First-principles data

Mg7Mn (Fm-3m) by MACE-MPA-0 (machine-learned potential) (remark: not the ground state) → min. optical phonon freq. at Γ (imag. as negative) 104.2 cm-1
HfZrS2Se2 (Pm), +2.4% uniaxial strain along [010] by PET-OMat-S+D3(BJ) (machine-learned potential) → min. optical phonon freq. at Γ (imag. as negative) 67.34 cm-1
orthorhombic SiO2 (Pna21), +0.8% uniaxial strain along [001] by MACE-MPA-0 (machine-learned potential) → min. optical phonon freq. at Γ (imag. as negative) 90.56 cm-1
cubic Ni6FeMn (Fm-3m) by PET-OMat-S (machine-learned potential) → min. optical phonon freq. at Γ (imag. as negative) 131.7 cm-1
antiperovskite SnCa3O by DFT-LDA (remark: doubtful) → min. optical phonon freq. at Γ (imag. as negative) 122.3 cm-1
A-type Lu2O3, +1.5% biaxial strain in the (0001) plane, other dimensions held by DFT (PBEsol) → min. optical phonon freq. at Γ (imag. as negative) 98.13 cm-1
Al2TeO6 (Cmmm) by MACE-MPA-0+D3(BJ) (machine-learned potential) → min. optical phonon freq. at Γ (imag. as negative) 131.1 cm-1
B2 MoTa, +1.5% biaxial strain in the (111) plane, other dimensions held by EAM (force field) → min. optical phonon freq. at Γ (imag. as negative) 160.5 cm-1
rhombohedral CrAgTe2 (R3m), +1% biaxial strain in the (0001) plane by SevenNet-l3i5 (machine-learned potential) → min. optical phonon freq. at Γ (imag. as negative) 55.65 cm-1
rock-salt ZrN (Fm-3m), +1.5% uniaxial strain along [001] by DFT (PBEsol) → min. optical phonon freq. at Γ (imag. as negative) 459.5 cm-1
B19 TiPd (Pmma), +4.5% uniaxial strain along [010], other dimensions held by PET-MAD-S 1.6 (machine-learned potential) → min. optical phonon freq. at Γ (imag. as negative) 75.09 cm-1
α-GeTe (R3m), -1.6% biaxial strain in the (10-10) plane by PET-OMAD-S (machine-learned potential) → min. optical phonon freq. at Γ (imag. as negative) 71.02 cm-1